First-principles data

## adsorbate-free RuO₂(110), ordered monolayer of the sulfonic acid C8H18O3S (R-SO3H → RSO3* + H*, R = octyl, H* on a surface anion), surface density 3.4 molecules per nm², 2 in each cell
rev-vdW-DF2 results
remark: this kind of calculation missed its lab check; r2SCAN+rVV10's magnetism here may be an artefact; such changes were mostly too negative; without spin, though the layer may be magnetic
Φ_coated − Φ_uncoated: -0.14 eV

## bare wurtzite ZnO(10-10), ordered monolayer of the amine C6H7N (R-NH2 → RNH2*, R = phenyl), 2.98 molecules per nm², 1 per cell
optB88-vdW on rev-vdW-DF2 geometries results
remark: this kind of calculation missed its lab check; such changes were mostly too negative
WF shift vs. uncoated substrate (flat-band vacuum-level step): -1.52 eV

## bare (111)-oriented gold surface, ordered monolayer of the alkyne C12H5F17 (R-C≡CH → RCC* + ½ H2, R = 1H,1H,2H,2H-perfluorodecyl), surface density 2.29 molecules per nm², 1 in each cell
r2SCAN+rVV10 on rev-vdW-DF2 geometries results
remark: this kind of calculation missed its lab check; such changes were mostly too negative; without the herringbone reconstruction
Φ_coated − Φ_uncoated: -0.61 eV

## adsorbate-free MgO(100), ordered monolayer of the carboxylic acid C9H18O2 (R-COOH → RCOO* + H*, R = octyl, H* on a surface anion), surface density 3.79 molecules per nm², 1 in each cell
rev-vdW-DF2 results
remark: this kind of calculation missed its lab check; such changes were mostly too negative
WF shift vs. uncoated substrate (flat-band vacuum-level step): 0.87 eV